Relaxed structures from a DFT study of the reaction MoCpN(CO)* → MoCpN* + CO* on Mo(110) precovered with 10.7 O per nm²

They can include metastable forms and reference structures, such as a clean host or a free molecule. Learned potentials proposed many of the starting structures, and made any amorphous part.

A slab (Mo64O12), relaxed in rev-vdW-DF2 with the first 32 atoms held:
76
Lattice="10.9074 0 0 -3.6358 10.2836 0 0 0 25" pbc="T T F"
Mo 0 0 6
Mo 2.727 0 6
Mo 5.454 0 6
Mo 8.181 0 6
Mo -0.909 2.571 6
Mo 1.818 2.571 6
Mo 4.545 2.571 6
Mo 7.272 2.571 6
Mo -1.818 5.142 6
Mo 0.909 5.142 6
Mo 3.636 5.142 6
Mo 6.363 5.142 6
Mo -2.727 7.713 6
Mo 0 7.713 6
Mo 2.727 7.713 6
Mo 5.454 7.713 6
Mo 0.909 1.285 8.226
Mo 3.636 1.285 8.226
Mo 6.363 1.285 8.226
Mo 9.089 1.285 8.226
Mo 0 3.856 8.226
Mo 2.727 3.856 8.226
Mo 5.454 3.856 8.226
Mo 8.181 3.856 8.226
Mo -0.909 6.427 8.226
Mo 1.818 6.427 8.226
Mo 4.545 6.427 8.226
Mo 7.272 6.427 8.226
Mo -1.818 8.998 8.226
Mo 0.909 8.998 8.226
Mo 3.636 8.998 8.226
Mo 6.363 8.998 8.226
Mo -1.798 5.119 10.415
Mo 0.927 5.12 10.448
Mo 3.667 5.113 10.442
Mo -0.88 2.554 10.458
Mo 1.857 2.558 10.475
Mo 4.561 2.56 10.479
Mo 7.285 2.569 10.474
Mo 6.4 5.117 10.466
Mo -2.694 7.684 10.475
Mo 0.021 7.684 10.481
Mo 2.733 7.689 10.476
Mo 5.487 7.684 10.501
Mo -3.604 10.267 10.479
Mo -0.892 10.272 10.487
Mo 1.827 10.274 10.483
Mo 4.557 10.272 10.48
Mo 8.246 3.742 12.649
Mo -0.015 3.844 12.584
Mo 3.675 1.215 12.734
Mo 6.398 1.214 12.729
Mo 9.116 1.161 12.661
Mo 2.711 3.853 12.68
Mo 7.498 6.307 12.706
Mo -0.784 6.353 12.656
Mo 2.034 6.419 12.655
Mo 4.665 6.383 12.654
Mo 6.498 8.928 12.727
Mo -1.694 8.957 12.732
Mo 1.027 8.971 12.74
Mo 3.75 8.95 12.728
Mo 0.893 1.248 12.755
Mo 5.444 3.818 12.755
O 1.25 2.972 13.842
O 6.006 5.461 13.836
O 2.243 0.309 13.916
O 4.995 0.305 13.937
O 7.743 0.305 13.905
O 10.405 0.307 13.915
O 4.011 2.935 13.886
O 6.897 2.892 13.862
O -0.349 7.891 13.859
O 7.821 7.948 13.876
O 2.357 7.961 13.898
O 5.069 7.971 13.867
